Computed values

DFT-r2SCAN run on RbVCl6 (C2/m), (010) surface, 17.2 Å film finished: specific surface energy = 0.1 J/m2
HSEsol run on ScZrRh2 (110) surface (Fm-3m, no. 225), d_slab = 4.6 Å (remark: doubtful: it includes the strain energy of another functional's geometry) finished: specific surface energy = 1.7 J/m2
r²SCAN+D3(BJ)-ATM+SOC run on TaCu5 (110) surface (P4/mmm, no. 123), d_slab = 5.7 Å (remark: doubtful: it includes the strain energy of another functional's geometry) finished: specific surface energy = 2.2 J/m2
PET-MAD-S 1.6 (machine-learned potential) run on TiMoGe4 (110) surface (F222, no. 22), d_slab = 8.5 Å finished: specific surface energy = 1.7 J/m2
DFT-PBEsol run on Ti6CoCu (I4/mmm), (100) surface, 8.4 Å film finished: specific surface energy = 2.0 J/m2
DFT-r2SCAN run on Sc3SiTe2 (010) surface (C2/m, no. 12), d_slab = 12.0 Å finished: specific surface energy = 1.4 J/m2
DFT-PBEsol run on LaSc2NO2 (11-20) surface (P-3m1, no. 164), d_slab = 9.7 Å finished: specific surface energy = 2.0 J/m2
DFT (LDA) run on LaScO3 (lanthanum scandate) (P21/m, no. 11), (001) slab, d_slab = 19.2 Å (remark: doubtful: it includes the strain energy of another functional's geometry) finished: specific surface energy = 0.7 J/m2
DFT-r2SCAN run on rutile-type ruthenium(IV) oxide (100) surface, d_slab = 6.7 Å finished: specific surface energy = 1.8 J/m2
DFT-r2SCAN run on Sr3Ga2O6 (101) surface (I4/mmm, no. 139), d_slab = 3.8 Å finished: specific surface energy = 0.9 J/m2
DFT-PBEsol run on HfTi2N2 (Immm), (010) surface, 6.1 Å film finished: specific surface energy = 2.0 J/m2
PET-OMat-S (machine-learned potential) run on La2AsBi (10-10) surface (R-3m, no. 166), d_slab = 7.7 Å finished: specific surface energy = 0.9 J/m2